Task: estimate the r2SCAN+D3(BJ)-ATM result for a neutral scandium vacancy (site 2 of 4) in ordered Sc₀.₈₇₅Ga₀.₁₂₅N (No. 12) (supercell size: 32 atoms) (remark: doubtful: the moment doesn't fit the electron count, so bands are partly filled on this k-mesh).
Answer: net spin magnetisation per cell 1.611 Bohr magnetons and largest on-site spin moment 0.328 Bohr magnetons

Task: estimate the GGA-PBEsol result for a neutral Y-on-Ta antisite in YTaO4 (Pmn21) (24-atom cell).
Answer: net spin magnetisation per cell 2 Bohr magnetons and largest on-site spin moment 0.371 Bohr magnetons

Q: What does GGA-PBEsol give for a cesium dopant on a barium site in rock salt BaO (No. 225) (1-in-27 replacement) (remark: doubtful)?
A: The net spin magnetisation per cell is 0.249 Bohr magnetons and the largest on-site spin moment is 0.054 Bohr magnetons.

Task: estimate the HSE result for a neutral titanium vacancy (next to 4 Cu and 4 Ru) in Ti₃RuCu₂ (No. 123) (supercell size: 24 atoms) (remark: doubtful).
Answer: net spin magnetisation per cell 7.195 Bohr magnetons

Task: estimate the r2SCAN+rVV10 result for an iron dopant on a selenium site in SrSeO₃ (No. 62) (1-in-8 replacement).
Answer: net spin magnetisation per cell 4 Bohr magnetons and largest on-site spin moment 2.891 Bohr magnetons

Q: What does GGA-PBEsol give for a nitrogen dopant on an oxygen site (site 6 of 6) in Sr₂H₃B₅O₁₁ (No. 5) (1-in-22 replacement)?
A: The net spin magnetisation per cell is 1 Bohr magnetons and the largest on-site spin moment is 0.421 Bohr magnetons.

Q: What does GAM give for a neutral germanium vacancy (next to 1 C) in SnGe₂C (No. 187) (supercell size: 32 atoms) (remark: doubtful: the moment doesn't fit the electron count, so bands are partly filled on this k-mesh)?
A: The net spin magnetisation per cell is 0.930 Bohr magnetons and the largest on-site spin moment is 0.311 Bohr magnetons.

Task: estimate the PBEsol+SOC result for Fe substituting for Sn in ilmenite-type ZnSnO3 (R-3) (1 in 8) (remark: doubtful: the run may have ended in a false, metastable or unconverged electronic or spin state).
Answer: net spin magnetisation per cell 2.003 Bohr magnetons, largest on-site spin moment 1.742 Bohr magnetons and maximum absolute local orbital moment 0.332 Bohr magnetons

Task: estimate the AM05 result for a neutral zinc vacancy (site 2 of 6) in MgZn₆Se₅Te₂ (No. 160) (supercell size: 42 atoms) (remark: doubtful).
Answer: net spin magnetisation per cell 0.004 Bohr magnetons

Task: estimate the LDA result for an antimony dopant on a sulfur site (site 3 of 3) in In₇GaSe₅S₃ (No. 156) (1-in-12 replacement).
Answer: net spin magnetisation per cell 0.960 Bohr magnetons and largest on-site spin moment 0.298 Bohr magnetons

Task: estimate the AM05 result for a lanthanum dopant on a niobium site in monoclinic InNbO₄ (1-in-4 replacement).
Answer: net spin magnetisation per cell 2 Bohr magnetons and largest on-site spin moment 0.339 Bohr magnetons

Q: What does r2SCAN+rVV10 give for an aluminum dopant on a nickel site in NiCl₂ (No. 186) (1-in-18 replacement)?
A: The net spin magnetisation per cell is 33 Bohr magnetons and the largest on-site spin moment is 1.591 Bohr magnetons.

Q: What does GGA-PBEsol give for a vanadium dopant on a titanium site (site 1 of 2) in Ti₃Ni₁₃ (No. 187) (11.1% V doping) (remark: doubtful)?
A: The net spin magnetisation per cell is 5.754 Bohr magnetons.

Q: What does TASK give for a bromine dopant on an oxygen site (site 1 of 4) in n = 3 Ruddlesden–Popper Sr₄Ti₃O₁₀ (10% Br doping)?
A: The net spin magnetisation per cell is 1 Bohr magnetons and the largest on-site spin moment is 0.912 Bohr magnetons.

Q: What does HISS give for a niobium dopant on a silicon site in thortveitite-type In₂Si₂O₇ (25% Nb doping)?
A: The net spin magnetisation per cell is 1 Bohr magnetons.

Q: What does PBEsol+D3(BJ) give for a neutral As vacancy (site 3 of 4) in Al3As2Sb (Pm) (48-atom cell)?
A: The net spin magnetisation per cell is 0.995 Bohr magnetons and the largest on-site spin moment is 0.085 Bohr magnetons.

Q: What does LDA+U give for an indium dopant on a vanadium site in scheelite-type YVO₄ (1-in-4 replacement)?
A: The net spin magnetisation per cell is 2 Bohr magnetons and the largest on-site spin moment is 0.540 Bohr magnetons.

Task: estimate the AK13 result for a chromium dopant on an aluminum site in rock salt AlN (1-in-27 replacement).
Answer: net spin magnetisation per cell 3 Bohr magnetons and largest on-site spin moment 2.866 Bohr magnetons

Task: estimate the GGA-PBEsol result for neutral antisite aluminum on the rhodium sublattice in RuRhCoAl (No. 156) (supercell size: 36 atoms) (remark: doubtful).
Answer: net spin magnetisation per cell 17.4 Bohr magnetons

Q: What does r²SCAN give for a bismuth dopant on a tellurium site in AgHg₂InTe₄ (No. 121) (1-in-16 replacement) (remark: doubtful: the moment doesn't fit the electron count, so bands are partly filled on this k-mesh)?
A: The net spin magnetisation per cell is 0.711 Bohr magnetons and the largest on-site spin moment is 0.138 Bohr magnetons.

Task: estimate the PBEsol+SOC result for a zirconium dopant on a hafnium site in ScHfCoZn (No. 99) (25% Zr doping) (remark: doubtful).
Answer: net spin magnetisation per cell 1.111 Bohr magnetons and largest on-site spin moment 0.350 Bohr magnetons

Task: estimate the rMS-RPBEl result for an iron dopant on a manganese site in Cd₂MnHgTe₄ (No. 25) (1-in-4 replacement).
Answer: net spin magnetisation per cell 0.999 Bohr magnetons and largest on-site spin moment 4.348 Bohr magnetons

Q: What does r²SCAN give for Fe substituting for Pt in ZrPtIn5 (P4/mmm) (1 in 4) (remark: doubtful)?
A: The net spin magnetisation per cell is 1.657 Bohr magnetons.

Task: estimate the r2SCAN+rVV10 result for neutral interstitial hydrogen in tusionite (MnB₂SnO₆) (supercell size: 40 atoms).
Answer: net spin magnetisation per cell 19 Bohr magnetons and largest on-site spin moment 4.388 Bohr magnetons

Task: estimate the GGA-PBEsol result for Br substituting for O (4-fold site) in BaSiP2O8 (C2/m) (1 in 24).
Answer: net spin magnetisation per cell 1 Bohr magnetons and largest on-site spin moment 0.222 Bohr magnetons

Q: What does GGA-PBEsol give for a neutral gallium vacancy in ordered FeGa₀.₅Al₀.₅ (No. 225) (supercell size: 32 atoms) (remark: doubtful)?
A: The net spin magnetisation per cell is 12.47 Bohr magnetons.

Q: What does DD-RSH-CAM give for a tin dopant on an antimony site (site 2 of 4) in In₂Al₃PSb₄ (No. 44) (1-in-20 replacement) (remark: doubtful)?
A: The net spin magnetisation per cell is 1 Bohr magnetons.

Q: What does B3PW91 give for neutral interstitial hydrogen in BaRuSbO₆ (No. 149) (supercell size: 27 atoms)?
A: The net spin magnetisation per cell is 8 Bohr magnetons and the largest on-site spin moment is 2.079 Bohr magnetons.

Task: estimate the r²SCAN result for neutral antisite germanium on the cobalt sublattice in Fe₆CoGe (No. 166) (supercell size: 32 atoms) (remark: doubtful).
Answer: net spin magnetisation per cell 67.84 Bohr magnetons

Q: What does BEEF-vdW give for a nitrogen dopant on a sulfur site (site 1 of 3) in HfSnS₃Se (No. 2) (1-in-12 replacement)?
A: The net spin magnetisation per cell is 0.974 Bohr magnetons and the largest on-site spin moment is 0.541 Bohr magnetons.

Task: estimate the r²SCAN result for a rhenium dopant on a manganese site in MnCu₂In (No. 225) (1-in-8 replacement) (remark: doubtful).
Answer: net spin magnetisation per cell 29.11 Bohr magnetons

Task: estimate the HSE result for a neutral indium vacancy (site 3 of 6) in In₃PAs₂ (No. 156) (supercell size: 48 atoms) (remark: doubtful).
Answer: net spin magnetisation per cell 1 Bohr magnetons